Computed values

monoclinic HfO2 [P21/c], Sr on Hf's site next to Ta on Hf's site, charge -2, spin 1/2, about C1 symmetry, nucleus: O with 1 Hf at 1.98 Å, 1 Ta at 2.00 Å and 1 Sr at 2.43 Å, 2.0 Å from the atom with the most spin / DD-PBE0 on HSE06 geometries / a$_{iso}$(¹⁷O): 5.36 MHz / axial component of the ¹⁷O hyperfine tensor, (A∥ − A$_{iso}$)/2: -3.69 MHz / site spin magnetisation (Voronoi-cell integration): 0.041 electrons
monoclinic ZrO2 [P21/c], Os on Zr's site, charge +1, spin 3/2, about C1 symmetry, nucleus: O with 1 Os at 2.04 Å and 3 Zr at 2.23 to 2.52 Å, 2.04 Å from the atom with the most spin / DD-PBE0 on HSE06 geometries / a$_{iso}$(¹⁷O): -2.89 MHz / axial component of the ¹⁷O hyperfine tensor, (A∥ − A$_{iso}$)/2: 3.38 MHz / ¹⁷O quadrupolar coupling constant C$_Q$: -3.68 MHz / site spin magnetisation (Voronoi-cell integration): 0.117 electrons
sapphire (aluminum(III) oxide), C–Mg defect pair (C$_{\mathrm{Al}}$–Mg$_{\mathrm{Al}}$), charge +1, spin 1/2, about C1 symmetry, nucleus: O with 2 Al at 1.82 to 1.91 Å and 1 Mg at 1.96 Å, with the most spin / PBEsol on HSE06 geometries / a$_{iso}$(¹⁷O): -24.8 MHz / axial component of the ¹⁷O hyperfine tensor, (A∥ − A$_{iso}$)/2: -94.3 MHz / ¹⁷O quadrupolar coupling constant C$_Q$: -9.91 MHz / site spin magnetisation (Voronoi-cell integration): 0.617 electrons
alpha-quartz silicon(IV) oxide, C–Hf defect pair (C$_{\mathrm{Si}}$–Hf$_{\mathrm{Si}}$), charge +1, spin 1/2, about C1 symmetry, nucleus: O with 1 Si at 1.68 Å, with the most spin / DD-PBE0 on HSE06 geometries / a$_{iso}$(¹⁷O): -53.7 MHz / axial component of the ¹⁷O hyperfine tensor, (A∥ − A$_{iso}$)/2: -137 MHz / ¹⁷O quadrupolar coupling constant C$_Q$: -15.8 MHz / site spin magnetisation (Voronoi-cell integration): 0.938 electrons